DFT results

compound	case	theory	remark	result
amorphous SiO2 with 4.1 OH per nm², carrying the product of Ru(chd)(CO)3 → Ru(chd)(CO)2* + CO	reaction Ru(chd)(CO)2* + H2 → RuH(CO)2(chd·H)*, 1.45 nm² supercell, gas pressure 10 Pa	transition-state theory on HSE06-D3(BJ)//r²SCAN+rVV10	not checked against measurements; one patch of a glass that a learned potential made; the precursor's own reaction is doubtful; the slab has a lower form; with estimated vibrations	log10(k/s⁻¹) from the adsorbed state at 250 °C -3.4
melt-quenched amorphous InGaZnO4 (quench rate 3 K/ps)	In atom (bonded to 6 O; 3.35 Å from the defect) at an O vacancy holding two H (charge 0; as two H on metals; the missing O was bonded to 2 In, 1 Ga and 1 Zn; nearest metals Ga at 1.7 Å, Zn at 2.0 Å, In at 2.2 Å, In at 2.6 Å and Zn at 3.3 Å)	HSE06 on r²SCAN geometries	such values missed their lab check, which had only other elements; a learned potential made the glass	¹¹⁵In NMR quadrupolar coupling parameter C_Q 381 MHz